Simulation summary

We ran r2SCAN+rVV10 on Pd/Ti(0001) (single adatom, B step, triangular microfacet) (remark: this method missed its lab check on barriers) and found that its edge-diffusion activation barrier at the lower step edge (hop mechanism) is 0.083 eV, its step-descent barrier by hopping, from the upper step edge is 1.235 eV and its Eex for descent of the step (from the upper edge) is 0.328 eV.